compound  case  method  remark  result
ZrO$_{2}$(-111) (monoclinic, clean surface)  Zr atom (bonded to 4 N, and to 2 O of the surface) of intact adsorbed Zr(NMe2)4, coverage 0.75 per nm²  HSE06 ΔSCF on r2SCAN+rVV10 geometries  its lab check passed, but had no case like this; its calibration, in a metal, may not carry over; at best metastable, as a reacted form is lower; less sure for a transition metal in a compound  Zr 3d5/2 binding energy (referenced to the vacuum level of the adsorbate-free surface, calibrated to one measured line) 185.63 eV
hydroxylated anatase TiO2(001), with 4.7 terminal OH per nm²  Zr atom (in Cl3Zr; bonded to 3 Cl, and to 2 O of the surface) of the adsorbed product of the step O-H* + ZrCl4 → O-ZrCl3* + HCl, coverage 0.78 per nm²  PBEsol ΔSCF on r2SCAN+rVV10 geometries  its lab check passed, but had no case like this; the real surface's full reconstruction is left out; its calibration, in a metal, may not carry over; the product may have lower forms; less sure for a transition metal in a compound  Zr 3d5/2 binding energy (referenced to the vacuum level of the adsorbate-free surface, calibrated to one measured line) 187.24 eV
dehydrated amorphous SiO$_{2}$ with strained, exposed Si sites and 1.4 free OH/nm²  Zr atom (bonded to 4 N, and to O of the surface) of intact adsorbed Zr(NMe2)4, coverage 0.69 per nm²  PBEsol ΔSCF on r2SCAN+rVV10 geometries  its lab check passed, but had no case like this; one small patch, and a learned potential made the glass; the surface is metastable, as it has a lower form; its calibration, in a metal, may not carry over; less sure for a transition metal in a compound  Zr 3d5/2 binding energy (referenced to the vacuum level of the adsorbate-free surface, calibrated to one measured line) 186.83 eV
hydroxylated hexagonal La$_{2}$O$_{3}$(0001) (10.0 OH/nm²)  Zr atom (in C7H11NZr; bonded to N and 5 C, and to 3 O of the surface) of the adsorbed product of the step O-H* + O-Zr(C5H5)(NMe2)2* → (O)2Zr(C5H5)(NMe2)* + HNMe2 (earlier: ZrCp(NMe2)3 binds at O-H and loses NMe2 as HNMe2), coverage 0.83 per nm²  HSE06 ΔSCF on r2SCAN+rVV10 geometries  its lab check passed, but had no case like this; one of several forms of this termination; the surface is metastable, as it has a lower form; its calibration, in a metal, may not carry over; the product may have lower forms; a little less sure, as it converged slowly; less sure for a transition metal in a compound  Zr 3d5/2 binding energy (referenced to the vacuum level of the adsorbate-free surface, calibrated to one measured line) 184.15 eV
Cu(111) (clean surface)  Zr atom (bonded to 4 N, and to Cu of the surface) of intact adsorbed Zr(NEtMe)4, coverage 0.67 per nm²  r2SCAN ΔSCF on r2SCAN+rVV10 geometries  its lab check passed, but had no case like this; its calibration, in a metal, may not carry over; less sure for a transition metal in a compound  Zr 3d5/2 binding energy (referenced to the Fermi level, calibrated to one measured line) 180.52 eV